First-principles data

r2SCAN+rVV10 gives AlBN₂ (space group Cm, no. 8) (+0.75% (001) biaxial strain) a longest N bond length in the first coordination shell of 1.517 angstrom and an out-of-plane strain ε_⊥ for the (001) orientation of -0.216 %.